Simulation summary

At the HSE06 on r2SCAN geometries level, a Zn atom (bonded to 5 O; 3.87 Å from the defect) at an O vacancy (charge 0; the missing O was bonded to 2 In, 1 Ga and 1 Zn; nearest metals In at 2.0 Å, In at 2.1 Å, Ga at 2.4 Å, Zn at 2.4 Å and In at 3.2 Å) in am-InGaZnO4 (remark: such values missed their lab check; a learned potential made the glass) shows a C_Q(⁶⁷Zn) of -9.4 MHz.